First-principles data

When GaBSb2 (Cm, No. 8) is calculated with PBE, the calculated density is 6.575 g/cc, the average nearest-neighbor distance ⟨d_NN⟩ is 2.317 Å, the lattice constant a is 6.176 Å, the unit cell dimension b is 5.006 Å, the c-axis lattice parameter is 5.675 Å and the angle β between the conventional lattice vectors a and c is 111.1 °.
We ran PBEsol on CoNi3Al4 (Im-3m) (-0.5% biaxial strain in the (001) plane) and found that its calculated density is 6.134 g/cc, its average nearest-neighbor distance ⟨d_NN⟩ is 2.470 Å, its shortest Ni–neighbor distance in the first coordination shell is 2.470 Å, its largest Ni–ligand distance in the first coordination shell is 2.470 Å and its strain component in the direction normal to (001) is 0.745 %.
We ran PBE on HfSi2Ge3 (P3m1, No. 156) and found that its calculated density is 5.195 g/cc, its average nearest-neighbor distance ⟨d_NN⟩ is 2.462 Å, its lattice constant a is 4.010 Å, its c-axis lattice parameter is 10.39 Å and its mean distance between the hafnium site and the 4 closest atoms is 2.642 Å.
When chlorargyrite (silver chloride) (ε_[001] = -1.5%, uniaxial) is calculated with r2SCAN, the calculated density is 5.602 g/cc, the average nearest-neighbor distance ⟨d_NN⟩ is 2.731 Å, the shortest Cl–neighbor distance in the first coordination shell is 2.731 Å, the largest Cl–ligand distance in the first coordination shell is 2.789 Å and the average transverse strain is 0.588 %. Experimentally, unstrained AgCl (Fm-3m) has a density of 5.56 g/cm³ (single crystal, 293 K).
When Si2P2O (I4/mmm) is calculated with PBE, the calculated density is 2.298 g/cc, the average nearest-neighbor distance ⟨d_NN⟩ is 1.928 Å, the lattice constant a is 4.408 Å, the c-axis lattice parameter is 9.975 Å and the mean distance between the phosphorus site and the 4 closest atoms is 2.365 Å.
When W2N (R-3m) is calculated with LDA, the calculated density is 17.89 g/cc, the average nearest-neighbor distance ⟨d_NN⟩ is 2.145 Å, the lattice constant a is 2.866 Å, the c-axis lattice parameter is 14.94 Å and the mean distance between the tungsten site and the 3 closest atoms is 2.145 Å. In experiments on W2N (cubic, Fm-3m), the density is 17.8 g/cm³ (298 K).
We ran PBE on lutetium tantalate (P21/c, No. 14) and found that its calculated density is 9.219 g/cc, its average nearest-neighbor distance ⟨d_NN⟩ is 2.000 Å, its lattice constant a is 7.599 Å, its unit cell dimension b is 5.304 Å, its c-axis lattice parameter is 7.595 Å and its angle β between the conventional lattice vectors a and c is 98.74 °. When LuTaO4 (phase not stated) is measured, the density is 9.75 g/cm³.
We ran PBEsol on LaScSe3 (P3m1, No. 156) and found that its calculated density is 5.496 g/cc, its average nearest-neighbor distance ⟨d_NN⟩ is 2.778 Å, its lattice constant a is 4.602 Å, its c-axis lattice parameter is 6.932 Å and its mean radius of the first coordination shell around the selenium site is 3.154 Å.
We ran PBEsol on Hg6S3Se2Te (Cm, No. 8) and found that its calculated density is 7.823 g/cc, its average nearest-neighbor distance ⟨d_NN⟩ is 2.589 Å, its lattice constant a is 15.87 Å, its unit cell dimension b is 4.296 Å, its c-axis lattice parameter is 10.24 Å and its angle β between the conventional lattice vectors a and c is 105.4 °.
We ran r2SCAN on HfTi2TaO8 (Pm, No. 6) and found that its calculated density is 7.075 g/cc, its average nearest-neighbor distance ⟨d_NN⟩ is 1.979 Å, its lattice constant a is 4.710 Å, its unit cell dimension b is 3.078 Å, its c-axis lattice parameter is 9.442 Å and its angle β between the conventional lattice vectors a and c is 90.61 °.
We ran PBE on Ir3Cu3Al2 (R-3m, No. 166) and found that its calculated density is 12.27 g/cc, its average nearest-neighbor distance ⟨d_NN⟩ is 2.543 Å, its lattice constant a is 4.330 Å, its c-axis lattice parameter is 20.54 Å and its mean radius of the first coordination shell around the iridium site is 2.760 Å.
When SnGe2Se3 (P3m1, No. 156) is calculated with PBEsol, the calculated density is 5.986 g/cc, the average nearest-neighbor distance ⟨d_NN⟩ is 2.749 Å, the lattice constant a is 3.998 Å, the c-axis lattice parameter is 10.04 Å and the mean radius of the first coordination shell around the selenium site is 2.813 Å.
When zinc blende niobium nitride is calculated with PBEsol, the calculated density is 6.756 g/cc, the average nearest-neighbor distance ⟨d_NN⟩ is 2.044 Å, the lattice constant a is 4.719 Å and the shortest interatomic distance involving Nb is 2.044 Å. When NbN (fcc, Fm-3m) is measured, the density is 8.4 g/cm³ (298 K).
We ran PBEsol on BiAl3O6 (Cm, No. 8) and found that its calculated density is 5.598 g/cc, its average nearest-neighbor distance ⟨d_NN⟩ is 1.873 Å, its lattice constant a is 11.69 Å, its unit cell dimension b is 2.936 Å, its c-axis lattice parameter is 6.960 Å and its angle β between the conventional lattice vectors a and c is 106.5 °.
We ran PBEsol on SnVN2 (R-3m) and found that its calculated density is 6.971 g/cc, its average nearest-neighbor distance ⟨d_NN⟩ is 2.172 Å, its lattice constant a is 2.933 Å, its c-axis lattice parameter is 18.96 Å and its mean distance between the tin site and the 12 closest atoms is 2.816 Å.
We ran PBEsol on CoAg2Al3 (P3m1) (spins alternating (10-10) planes) and found that its calculated density is 6.594 g/cc and its average nearest-neighbor distance ⟨d_NN⟩ is 2.625 Å.
We ran PBEsol on Cr2AgTe4 (Fd-3m, No. 227) (biaxial ε_∥ = -1%, (001) plane) and found that its calculated density is 6.737 g/cc, its average nearest-neighbor distance ⟨d_NN⟩ is 2.676 Å, its shortest Te–neighbor distance in the first coordination shell is 2.675 Å, its largest Te–ligand distance in the first coordination shell is 2.688 Å and its strain component in the direction normal to (001) is 1.312 %.
We ran PBE on BeNiO2 (P3m1, No. 156) and found that its calculated density is 4.737 g/cc, its average nearest-neighbor distance ⟨d_NN⟩ is 1.725 Å, its lattice constant a is 2.792 Å, its c-axis lattice parameter is 5.179 Å and its mean distance between the nickel site and the 4 closest atoms is 1.942 Å.
When Sn2ZrTiO6 (Pmm2) is calculated with PBEsol, the calculated density is 5.802 g/cc, the average nearest-neighbor distance ⟨d_NN⟩ is 1.998 Å, the lattice constant a is 3.944 Å, the unit cell dimension b is 7.821 Å, the c-axis lattice parameter is 4.384 Å and the mean distance between the tin site and the 8 closest atoms is 2.625 Å.
When Al3As2Sb (C2221, No. 20) is calculated with r2SCAN, the calculated density is 3.913 g/cc, the average nearest-neighbor distance ⟨d_NN⟩ is 2.500 Å, the lattice constant a is 5.851 Å, the unit cell dimension b is 17.50 Å and the c-axis lattice parameter is 5.846 Å.
When TaWCN (P3m1, No. 156) is calculated with r2SCAN, the calculated density is 15.14 g/cc, the average nearest-neighbor distance ⟨d_NN⟩ is 2.209 Å, the lattice constant a is 2.920 Å, the c-axis lattice parameter is 17.42 Å and the mean distance between the tungsten site and the 6 closest atoms is 2.206 Å.
When ordered Pt2Ge0.75Si0.25 (Pmm2, No. 25) is calculated with r2SCAN, the calculated density is 16.01 g/cc, the average nearest-neighbor distance ⟨d_NN⟩ is 2.441 Å, the lattice constant a is 4.323 Å, the unit cell dimension b is 6.286 Å, the c-axis lattice parameter is 6.895 Å and the mean radius of the first coordination shell around the platinum site is 2.859 Å.
When InGe2N (P63/mmc, No. 194) is calculated with PBE, the calculated density is 6.482 g/cc, the average nearest-neighbor distance ⟨d_NN⟩ is 2.472 Å, the lattice constant a is 3.120 Å, the c-axis lattice parameter is 16.66 Å and the mean distance between the germanium site and the 3 closest atoms is 2.256 Å.
When InGaAlAs3 (Pmm2, No. 25) is calculated with LDA, the calculated density is 5.053 g/cc and the average nearest-neighbor distance ⟨d_NN⟩ is 2.461 Å.